First-principles data

## CaAgRhH6 (F-43m), +1.5% uniaxial strain along [001]
vdW-DF2 results
energy relative to the unstrained cell: 0.345 meV/atom
uniaxial stress, positive in tension: 0.862 GPa

## AgIn3Sb2Te2 (P-4m2), (001) in-plane biaxial strain of +3%
PBEsol results
energy relative to the unstrained cell: 8.344 meV/atom
mean in-plane stress, positive in tension: 1.299 GPa

## Li2CdI4 (P-42m), +2.4% biaxial strain in the (001) plane
PBEsol results
energy relative to the unstrained cell: 0.997 meV/atom
mean in-plane stress, positive in tension: 0.189 GPa

## zinc-blende InP (F-43m), +1% biaxial strain in the (110) plane
LDA+SOC results
energy relative to the unstrained cell: 2.111 meV/atom
mean in-plane stress, positive in tension: 1.355 GPa

## BaCaZnBi2 (Cmc21), biaxially strained by +1.5% in the (001) plane, cell otherwise fixed
vdW-DF3-opt2 results
energy relative to the unstrained cell: 3.315 meV/atom
mean in-plane stress, positive in tension: 1.383 GPa

## GaAlAsSb (P3m1), (0001) in-plane biaxial strain of -2.4%
r2SCAN+D4 results
energy relative to the unstrained cell: 14.85 meV/atom
mean in-plane stress, positive in tension: -4.071 GPa

## AgBC4N4 (P-43m), -2% axial strain in the [001] direction
r2SCAN results
energy relative to the unstrained cell: 0.111 meV/atom
uniaxial stress, positive in tension: -0.093 GPa

## ScAuGe (F-43m), uniaxially strained by +1.6% along [111], zero transverse strain
PET-OMAD-S (machine-learned potential) results
energy relative to the unstrained cell: 2.790 meV/atom
uniaxial stress, positive in tension: 2.782 GPa

## SrMg3SnN4 (Cm), (001) in-plane biaxial strain of +1.5%
PBEsol results
energy relative to the unstrained cell: 2.689 meV/atom
mean in-plane stress, positive in tension: 1.949 GPa

## YNiAuZn (R3m), +2.25% biaxial strain in the (0001) plane, other dimensions held
SevenNet-l3i5 (machine-learned potential) results
energy relative to the unstrained cell: 13.22 meV/atom
mean in-plane stress, positive in tension: 4.769 GPa

## K2ScSbTe3S (Pm), -2.4% uniaxial strain along [001]
PBEsol results
energy relative to the unstrained cell: 2.351 meV/atom
uniaxial stress, positive in tension: -1.006 GPa

## CdAlGaSe3Te (P1), (100) in-plane biaxial strain of -1.5%
PBEsol results
energy relative to the unstrained cell: 2.674 meV/atom
mean in-plane stress, positive in tension: -1.073 GPa

## MgBi2O6 (P42/mnm), (001) in-plane biaxial strain of +0.5%
r2SCAN results
energy relative to the unstrained cell: 0.433 meV/atom
mean in-plane stress, positive in tension: 1.093 GPa

## sinoite (Si2N2O), (100) in-plane biaxial strain of -0.8%
r2SCAN+D3(BJ)-ATM results
energy relative to the unstrained cell: 1.355 meV/atom
mean in-plane stress, positive in tension: -2.311 GPa

## inverse perovskite Ti3InN, +4.5% axial strain in the [001] direction
SCAN results
remark: doubtful
energy relative to the unstrained cell: -3.710 meV/atom

## YScIn2N4 (R3m), uniaxially strained by -3% along [0001], zero transverse strain
r2SCAN results
energy relative to the unstrained cell: 13.81 meV/atom
uniaxial stress, positive in tension: -11.17 GPa

## MgAg2SnSe4 (I-42m), (100) in-plane biaxial strain of -0.5%
PBEsol results
energy relative to the unstrained cell: 0.135 meV/atom
mean in-plane stress, positive in tension: -0.166 GPa

## GeSi2 (P3m1), +2.4% axial strain in the [0001] direction
PET-OMat-S (machine-learned potential) results
energy relative to the unstrained cell: 6.018 meV/atom
uniaxial stress, positive in tension: 3.700 GPa

## wurtzite BP (P63mc), +1% biaxial strain in the (10-10) plane
r2SCAN+D3(BJ) results
energy relative to the unstrained cell: 3.223 meV/atom
mean in-plane stress, positive in tension: 4.593 GPa

## cinnabar-type HgTe, [11-20]–[0001] shear strain: +3.6%
optB88-vdW results
energy relative to the unstrained cell: 2.028 meV/atom
shear stress: 0.544 GPa

## rock-salt BaTe, (001) in-plane biaxial strain of -0.75%
r2SCAN results
energy relative to the unstrained cell: 1.425 meV/atom
mean in-plane stress, positive in tension: -0.632 GPa

## Mg2STe (R3m), +4.5% biaxial strain in the (0001) plane
PET-MAD-S 1.6 (machine-learned potential) results
energy relative to the unstrained cell: 26.64 meV/atom
mean in-plane stress, positive in tension: 3.206 GPa

## cubic BAs (F-43m), uniaxially strained by +2% along [001], zero transverse strain
GFN1-xTB (tight binding) results
energy relative to the unstrained cell: 4.657 meV/atom
uniaxial stress, positive in tension: 5.620 GPa

## TeS (P1), (001) in-plane biaxial strain of -3%
PET-OMat-S+D3(BJ) (machine-learned potential) results
energy relative to the unstrained cell: 4.632 meV/atom
mean in-plane stress, positive in tension: -1.002 GPa